Simulation summary

crystal, space group, theory, result
orthorhombic Y₃Rh₄P₄, "Immm, No. 71", DFT-r2SCAN, average Y Bader charge 1.72 e; average Rh Bader charge -0.42 e; average P Bader charge -0.87 e
rhombohedral SrAl₂Sb₂, "R3̄m, No. 166", r2SCAN+rVV10, dE_g/dP -75.0 meV/GPa; computed bandgap volume deformation potential α_V 3.65 eV; computed volume deformation potential of the minimum direct band gap -3.74 eV; inverse volume compressibility 48.7 GPa
monoclinic LiAu₂F₈, "C2/m, No. 12", r2SCAN+rVV10, electron effective mass along a direction 16° from [101] 2.2 mₑ; electron effective mass along a direction 18° from [101̄] 7.2 mₑ; m_e*[010] 7.3 mₑ
hexagonal Sc₃P₂Se, "P6₃/mmc, No. 194", DFT-r2SCAN, shear modulus of elasticity 67.8 GPa; Young's modulus 165 GPa; lateral contraction ratio ν 0.22; D_calc 3.94 g/cm^3; inverse volume compressibility 97.8 GPa; Ranganathan–Ostoja-Starzewski anisotropy index 0.06